DFT results

[r2SCAN with HSE06 band edges] Au3In on GaN(10-10) (remark: this method failed its lab check): barrier height ΦBn = 1.25 eV, barrier height ΦBp = 1.91 eV
[r2SCAN+rVV10 with HSE06 band edges] Cu(111) on an Y₂SiO₅(001) (X2 oxyorthosilicate type) substrate: barrier height ΦBn = 3.44 eV
[r2SCAN+rVV10 with HSE06 band edges] Pm-3m NdHg(110) on Pnma GeSe(001) (remark: this method failed a lab check: a barrier's change between two metals on one substrate; 4f levels left out): barrier height ΦBn = 0.52 eV, barrier height ΦBp = 0.82 eV
[r2SCAN with HSE06 band edges] TiCu in contact with GaN(000-1) (remark: this method failed its lab check): barrier height ΦBn = -0.15 eV, barrier height ΦBp = 3.30 eV
[r2SCAN+rVV10 with HSE06 band edges] PtS₂(0001) [P-3m1] with a Zr₂InN(0001) [P6₃/mmc] overlayer (remark: this method failed a lab check: a barrier's change between two metals on one substrate): barrier height ΦBn = 0.85 eV, barrier height ΦBp = 0.35 eV
[HSE06] Ga in place of Si at the interface of NiSi2(111) on Si(111), type B, 1.95×10¹⁴ per cm² (remark: an idealized interface; the same calculation in r2SCAN failed its lab check): n-type SBH = 0.99 eV, valence-band Schottky barrier = 0.16 eV
[r2SCAN+rVV10 with HSE06 band edges] Ccce AuSn4(010) on Fm-3m SrS(100) (remark: this method failed a lab check: a barrier's change between two metals on one substrate): barrier height ΦBn = 1.57 eV, barrier height ΦBp = 1.84 eV
[r2SCAN+rVV10 with HSE06 band edges] Bi(0001) on a Ta₃N₅(110) (pseudobrookite type) substrate: barrier height ΦBn = 0.42 eV
[r2SCAN+rVV10 with HSE06 band edges] Fe₂O₃(01-12) [R-3c] with a Cu₃Sn(100) [Pmmn] overlayer (remark: this method failed a lab check: a barrier's change between two metals on one substrate): barrier height ΦBn = 1.26 eV, barrier height ΦBp = 2.18 eV
[r2SCAN with HSE06 band edges] NiSi in contact with 6H-SiC(0001) (remark: this method failed its lab check): barrier height ΦBn = 1.11 eV, barrier height ΦBp = 1.80 eV
[r2SCAN+rVV10 with HSE06 band edges] Re(0001) on a ZrO₂(100) (polar orthorhombic hafnia structure) substrate: barrier height ΦBn = 1.42 eV
[r2SCAN+rVV10 with HSE06 band edges] Ni(111) on a Zr-terminated SrZrO₃(101) (orthorhombic perovskite type) substrate: barrier height ΦBn = 2.37 eV
[r2SCAN+rVV10 with HSE06 band edges] ScAlCO(10-11) [R-3m] with a VNi₃(112) [I4/mmm] overlayer (remark: this method failed a lab check: a barrier's change between two metals on one substrate): barrier height ΦBn = 0.64 eV, barrier height ΦBp = 0.52 eV
[r2SCAN+rVV10 with HSE06 band edges] SnWO₄(010) [Pnna] with a TiSb₂(110) [I4/mcm] overlayer (remark: this method failed a lab check: a barrier's change between two metals on one substrate): barrier height ΦBn = 0.68 eV, barrier height ΦBp = 1.10 eV
[r2SCAN with HSE06 band edges] Sc₃RuC₄ in contact with Ga₂AsP(001) (remark: this method failed its lab check): barrier height ΦBn = 0.76 eV, barrier height ΦBp = 1.04 eV
[r2SCAN with hybrid band edges] amorphous Ti₀.₉B₀.₁O₁.₉₅ on a 4H-SiC substrate (remark: a learned potential made the glass; this method failed a lab check: barrier for electrons): CBO (Ti₀.₉B₀.₁O₁.₉₅ minus 4H-SiC) = -0.328 eV
[r2SCAN with HSE06 band edges] TiTe in contact with 6H-SiC(000-1) (remark: this method failed its lab check): barrier height ΦBn = 0.47 eV, barrier height ΦBp = 2.44 eV
[r2SCAN with HSE06 band edges] ZrAl₃ in contact with Ga₂AsSb(110) (remark: this method failed its lab check): barrier height ΦBn = 0.14 eV, barrier height ΦBp = 0.27 eV
[r2SCAN with HSE06 band edges] ZrN in contact with ZnO(0001) (remark: this method failed its lab check): barrier height ΦBn = -0.29 eV, barrier height ΦBp = 2.79 eV
[r2SCAN with HSE06 band edges] CrSi in contact with O-terminated diamond(110) (remark: this method failed its lab check): barrier height ΦBn = 3.37 eV, barrier height ΦBp = 1.93 eV
[r2SCAN+rVV10 with HSE06 band edges] In(101)/ML WSSe (S side down) junction (remark: this method failed a lab check: a barrier's change between two contacts, against spectra): barrier height ΦBn = 0.184 eV, barrier height ΦBp = 1.746 eV
[r2SCAN with HSE06 band edges] NbO in contact with 6H-SiC(0001) (remark: this method failed its lab check): barrier height ΦBn = 0.75 eV, barrier height ΦBp = 2.16 eV
[r2SCAN with HSE06 band edges] Ti₃Rh₅ in contact with AlGaN₂(000-1) (remark: this method failed its lab check): barrier height ΦBn = 1.57 eV, barrier height ΦBp = 2.61 eV
[r2SCAN+rVV10 with HSE06 band edges] Pt(111) on a SrO-terminated SrTiO₃(001) (cubic perovskite type) substrate: barrier height ΦBn = 1.96 eV
[r2SCAN+rVV10 with HSE06 band edges] P63/mmc Pm(0001) on R-3c AlF3(0001) (remark: this method failed a lab check: a barrier's change between two metals on one substrate; 4f levels left out): barrier height ΦBn = 2.16 eV, barrier height ΦBp = 8.58 eV
[r2SCAN with HSE06 band edges] VRh in contact with 6H-SiC(000-1) (remark: this method failed its lab check): barrier height ΦBn = 1.31 eV, barrier height ΦBp = 1.59 eV
[r2SCAN with HSE06 band edges] Pd in contact with ZnO(0001) (remark: this method failed its lab check): barrier height ΦBn = 0.59 eV, barrier height ΦBp = 1.91 eV; vs experiment: Pd on ZnO: Schottky barrier for electrons = 0.68 eV ((000-1) face, O-polar, ideality factor 1.2, C-V)
[r2SCAN with hybrid band edges] amorphous Be₀.₆Ta₀.₄O₁.₆ on a GaN substrate (remark: a learned potential made the glass; this method failed a lab check: barrier for electrons): CBO (Be₀.₆Ta₀.₄O₁.₆ minus GaN) = 1.809 eV
[r2SCAN+rVV10 with HSE06 band edges] P-6m2 MoP(10-10) on P63mc GaN(10-10) (remark: this method failed a lab check: a barrier's change between two metals on one substrate): barrier height ΦBn = 0.28 eV, barrier height ΦBp = 2.92 eV
[r2SCAN+rVV10 with HSE06 band edges] Rh(111) on CaF2(110) (fluorite structure): barrier height ΦBn = 4.65 eV
[r2SCAN with hybrid band edges] amorphous Ca2Ta2O7 on 4H-SiC (remark: a learned potential made the glass; this method failed a lab check: barrier for electrons): CBO (Ca₂Ta₂O₇ minus 4H-SiC) = 0.264 eV
[r2SCAN+rVV10 with HSE06 band edges] Sc₂O₃(100) [Ia-3] with a Mo₅Si₃(100) [I4/mcm] overlayer (remark: this method failed a lab check: a barrier's change between two metals on one substrate): barrier height ΦBn = 1.41 eV, barrier height ΦBp = 4.27 eV